Simulation summary

Calculations on Cd₃SeTe₂ (Imm2, no. 44) with HSE06@PBE yield a calculated energy band gap of 1.21 eV.